formula, symmetry, functional, remark, energy of mixing from Ba2SnO4 and Cd2SnO4 in the Pbam structure [meV/atom]
Sn2CdBa3O8, "Pm, #6", vdW-DF3-opt2, -, 16.31
Sn2Cd3BaO8, "Pm, #6", r2SCAN+D3(BJ), doubtful: it includes the strain energy of another functional's geometry, 31.48